{"compound": "TiAl3-type VPt3", "system": "(101)-oriented surface, top layer half a plane of V, then Pt", "method": "DFT (r2SCAN)", "moment within spheres of topmost atoms (V) [μB]": 1.70}
{"compound": "double perovskite Ca2NiWO6", "system": "(010)-oriented surface, top layer O, then O", "method": "r²SCAN+U", "moment within spheres of topmost atoms (Ni) [μB]": 1.61}